Computed values

Compound & System & Method & Remark & Result \\
\hline
polar Pca2₁ ZrO$_{2}$ containing Co on 6.25% of cation sites together with compensating O-site vacancies on 3.12% of O sites & fully relaxed, single Zr$_{30}$Co$_{2}$O$_{62}$ SQS & r²SCAN+rVV10 & - & volume per cation 33.87 Å³; average polar anion displacement relative to the fluorite structure 0.259 Å; spin-only net moment per cell, calculation started from ferromagnetic alignment 6 Bohr magnetons \\
GaN:Sc (33.3 cat%), layered hexagonal structure with the layers fixed flat & Ga$_{32}$Sc$_{16}$N$_{48}$ SQS supercell, one configuration, coherent with wurtzite (0001) at -2% biaxial strain & r²SCAN+rVV10 & - & volume per cation 22.83 Å³; c/a axial ratio 1.560; average biaxial film stress σ$_{f}$ (compressive negative) -30.5 GPa \\
ZrO$_{2}$ (Pca2₁) doped with Si at 6.25% of the cation sublattice & σ = 0, Zr$_{30}$Si$_{2}$O$_{64}$ SQS (one configuration), homogeneous P reversal through Pbcm, O anions traversing the metal planes & r²SCAN+rVV10 & - & volume per cation at the transition state 33.16 Å³; calculated E$_{g}$ (at the transition state) 4.34 eV \\
polar orthorhombic (Pca21) HfO$_{2}$ with Sc on 3.12% of the cation sites and Nb on 3.12% of the cation sites & σ = 0, Hf$_{30}$ScNbO$_{64}$ SQS (one configuration), homogeneous P reversal through Pbcm, O anions traversing the metal planes & r²SCAN+rVV10 & - & volume per cation at the transition state 32.20 Å³; calculated E$_{g}$ (at the transition state) 3.78 eV \\
monoclinic (P21/c) Hf0.5Zr0.5O2 with Ca on 3.12% of the cation sites and compensating vacancies on 1.56% of the O sites & clamped to the polar phase's (111) plane at +2% biaxial strain, in its own lowest orientation, one quasi-random Zr16Hf15CaO63 cell & r²SCAN+rVV10 & - & volume per cation 33.73 Å³; average biaxial film stress σ$_{f}$ (compressive negative) -2.0 GPa \\
Mg-alloyed ZnO in the layered hexagonal phase (layers held flat, 25% Mg on cation sites, ordered in full columns along c) & σ = 0, Zn$_{36}$Mg$_{12}$O$_{48}$ supercell & r²SCAN+rVV10 & - & volume per cation 22.25 Å³; c/a axial ratio 1.263 \\
wurtzite GaN co-doped with Ca (12.5% of cation sites) and Hf (12.5% of cation sites) & stress-free, single Ga$_{36}$Ca$_{6}$Hf$_{6}$N$_{48}$ special quasirandom structure, collective polarization reversal through the hexagonal-BN-like intermediate & r²SCAN+rVV10 & - & volume per cation at the transition state 24.04 Å³; c/a ratio at the transition state 1.358; calculated E$_{g}$ (at the transition state) 1.49 eV \\
t-Hf$_{0.5}$Zr$_{0.5}$O$_{2}$ (space group P42/nmc) with 6.25% La on cation sites, 1.56% compensating V_O and 3.12% uncompensated V_O, each per O site & fully relaxed, single Hf$_{15}$Zr$_{15}$La$_{2}$O$_{61}$ SQS & r²SCAN+rVV10 & the tetragonal cell is distorted, and is tetragonal only on average & volume per cation 33.88 Å³ \\
Ca/Ti co-doped rocksalt AlN with 16.7% Ca and 16.7% Ti on the cation sites & fully relaxed, single Al$_{32}$Ca$_{8}$Ti$_{8}$N$_{48}$ SQS & r²SCAN+rVV10 & - & volume per cation 18.97 Å³ \\
wurtzite GaN doped with 12.5% B on the cation sites & fully relaxed, single Ga$_{42}$B$_{6}$N$_{48}$ SQS & r²SCAN+rVV10 & - & volume per cation 21.03 Å³; c/a axial ratio 1.632; ū (cell-averaged internal parameter) 0.3767 \\
wurtzite GaN with In on 8.33% of the cation sites & (0001) film at 0% biaxial strain, one quasi-random Ga44In4N48 cell & r²SCAN+rVV10 & - & volume per cation 23.23 Å³; c/a axial ratio 1.627; ū (cell-averaged internal parameter) 0.3770; average biaxial film stress σ$_{f}$ (compressive negative) 0.0 GPa \\
polar orthorhombic (Pca21) ZrO$_{2}$ & epitaxially strained to the (111) plane of the polar phase at 0% biaxial strain, in its own lowest-energy orientation & r²SCAN+rVV10 & - & volume per cation 33.89 Å³; average biaxial film stress σ$_{f}$ (compressive negative) -0.1 GPa \\
polar orthorhombic (Pca21) HfO$_{2}$ with Sc on 6.25% of the cation sites and Ta on 6.25% of the cation sites & zero stress, single Hf$_{28}$Sc$_{2}$Ta$_{2}$O$_{64}$ SQS, lowest-energy unconstrained switching path found, 32 f.u. reversed & r²SCAN+rVV10 & - & volume per cation at the transition state 32.66 Å³; calculated E$_{g}$ (at the transition state) 4.24 eV \\
polar Pca2₁ ZrO$_{2}$ containing Al on 6.25% of cation sites together with compensating O-site vacancies on 1.56% of O sites & in-plane cell vectors of the polar phase's (111) plane scaled by -1% biaxial strain, own orientation of lowest energy, one special quasi-random Zr$_{30}$Al$_{2}$O$_{63}$ cell & r²SCAN+rVV10 & the best-oriented polar phase is strongly distorted & volume per cation 33.32 Å³; average biaxial film stress σ$_{f}$ (compressive negative) -3.0 GPa \\
AlN in the flat-layer P6_3/mmc-type hexagonal structure (planarity imposed), with Li on 4.17% and V on 4.17% of cation sites & fully relaxed, single Al$_{44}$Li$_{2}$V$_{2}$N$_{48}$ SQS & r²SCAN+rVV10 & - & volume per cation 19.47 Å³; c/a axial ratio 1.260 \\
wurtzite GaN doped with 41.7% Er on the cation sites & zero stress, single Ga$_{28}$Er$_{20}$N$_{48}$ SQS, lowest-energy unconstrained switching path found, 48 f.u. reversed & r²SCAN+rVV10 & 4f levels left out & volume per cation at the transition state 27.54 Å³; c/a ratio at the transition state 1.530; calculated E$_{g}$ (at the transition state) 2.01 eV \\